DFT results

Within DFT-PBEsol, aluminum replacing molybdenum (Al<sub>Mo</sub>) in MoRe<sub>3</sub>S<sub>4</sub>Te<sub>4</sub> (R3m) (1 in 4) is found to have a substitution energy E<sub>sub</sub> of 1.44 eV.
Within DFT (LDA), a neutral selenium-on-tellurium antisite (Se<sub>Te</sub>) (site 2 of 2) in ordered PbSe<sub>0.25</sub>Te<sub>0.75</sub> (R-3m) (32-atom cell) is found to have a calculated largest gap near E<sub>F</sub> of 0.269 eV and a calculated occupied-unoccupied gap of 0.269 eV.
A sheet of WMoS4 (Cm) (2 layers) was studied in PBE+D3(BJ) (remark: doubtful), where its electron affinity (EA) equals 4.03 eV.
Pt<sub>2</sub>Ge (I4/mmm) was studied in DFT-PBE, where its a equals 3.996 Å, its c equals 6.419 Å, its D<sub>calc</sub> equals 14.99 g/cc, its mean nearest-neighbour (NN) spacing equals 2.563 Å and its average distance from Ge to its 8 nearest neighbors equals 2.563 Å.
The (110) surface of zinc-blende CdSe (F-43m) (11.0 Å film) was studied in PET-OMat-S+D3(BJ) (machine-learned potential), where its surface energy equals 0.46 J m⁻².
BiSb<sub>3</sub>S<sub>3</sub>Te<sub>3</sub> (Cm) was studied in DFT (LDA), where its hole effective mass (harmonic mean over directions) equals 0.430 m_e.
Within DFT (LDA), a neutral O interstitial in La2Cl3I3 (Amm2) (24-atom cell) is found to have a displacement d<sub>max</sub> of the most displaced host atom of 0.858 Å.
ordered In<sub>0.6</sub>Ga<sub>0.4</sub>P<sub>0.4</sub>As<sub>0.6</sub> (R3m) was studied in DFT-HSE06, where its calculated band gap equals 0.65 eV.
The (100) facet of YNi<sub>2</sub>B<sub>2</sub>C (I4/mmm) (7.0 Å film) was studied in DFT-PBE, where its work function φ equals 4.11 eV.
A freestanding sheet of ordered Sn<sub>0.5</sub>Ge<sub>0.5</sub>Sb<sub>2</sub>Te<sub>4</sub> (C2/m) (2 layers) was studied in DFT (LDA), where its calculated minimum direct band gap equals 0.375 eV.
Within DFT-r2SCAN, the (10-10) facet of TiNb<sub>3</sub>Ru<sub>6</sub>Al<sub>2</sub> (P-3m1) (7.5 Å film) (remark: doubtful: it includes the strain energy of another functional's geometry) is found to have a surface energy of 2.87 J m⁻².
The (110) facet of rutile-type SiO<sub>2</sub> (6.0 Å film) was studied in DFT-r2SCAN, where its surface energy equals 1.10 J m⁻². Measurements on SiO2 (amorphous) find a mean surface energy of 0.27 J/m² (surface enthalpy).
Within DFT-PBE, mercury replacing gallium (Hg<sub>Ga</sub>) (next to 1 As and 3 P) in ordered GaP<sub>0.5</sub>As<sub>0.25</sub>Sb<sub>0.25</sub> (P3m1) (6.25% Hg) is found to have an a of 4.044 Å, a c of 13.50 Å, an average bond length at the dopant site (4 nearest neighbors) of 2.566 Å and an atomic volume change ΔΩ/Ω<sub>0</sub> of 0.797 %.
The (11-20) surface of Y2ScInN4 (R3m) (5.0 Å film) was studied in PET-MAD-S 1.6 (machine-learned potential), where its surface energy equals 2.51 J m⁻².
Gallium replacing germanium (Ga<sub>Ge</sub>) in ordered Si<sub>0.875</sub>Ge<sub>0.125</sub> (Cm) (1 in 4) was studied in PET-OMat-S (machine-learned potential), where its substitution energy E<sub>sub</sub> equals 0.43 eV.
The (100) facet of WGeSi (I4mm) (8.1 Å film) was studied in r²SCAN+SOC, where its work function φ equals 4.97 eV.
Within DFT-PBE, the (11-20) surface of Al2PSb (R3m) (4.1 Å film) is found to have an ionization potential (IP) of 5.53 eV.
Within DFT-PBEsol, Sr substituting for Ba in BaSi2 (P6/mmm) (1 in 12) is found to have a density of states within about 0.4 eV of the Fermi energy of 0.523 states/eV per atom.
A neutral P vacancy (site 2 of 2) in Al6P5N (P31m) (36-atom cell, from the pure elements) was studied in DFT-PBEsol (remark: doubtful), where its E<sub>form</sub> equals 3.78 eV.
Within vdW-DF-C09, Pd5PtGa2 (I4/mmm) (remark: doubtful: it includes the strain energy of another functional's geometry) is found to have a mixing energy relative to Pt<sub>3</sub>Ga and Pd<sub>3</sub>Ga in the Pm-3m structure of -2.142 meV/atom.
Within DFT-PBEsol, a neutral missing magnesium atom (v<sub>Mg</sub>) (site 3 of 3) in ordered Mg<sub>0.5</sub>Zn<sub>0.5</sub>O (Pm) (24-atom cell) is found to have a net spin magnetic moment per cell of 1.999 Bohr magnetons and a maximum local spin moment of 0.376 Bohr magnetons.
Within DFT-PBE, the (101) HfNbO₄ surface (P4/mmm, No. 123) (11.6 Å thin film) is found to have a calculated band gap of 0.00 eV.
Within DFT (LDA), the (010) facet of CrAlB<sub>3</sub> (Cm) (8.8 Å film) (remark: doubtful) is found to have a density of states within about 0.2 eV of the Fermi energy of 0.406 states/eV per atom.
Carbon replacing nitrogen (C<sub>N</sub>) (next to 1 Nb and 5 Ti) in Ti<sub>3</sub>NbN<sub>4</sub> (Cmmm) (6.25% C) was studied in vdW-DF-cx, where its density of states within about 0.4 eV of the Fermi energy equals 0.419 states/eV per atom.